When Sr2Bi (I4/mmm, No. 139) is calculated with r2SCAN+rVV10, the density is 5.49 g/cm³, the energy above competing phases is 25 meV/atom, the cohesive energy is 3.09 eV/atom and the states at Fermi level is 0.29 per eV per atom. In experiments on it, the density is 5.75 g/cm³ (La2Sb type, X-ray diffraction).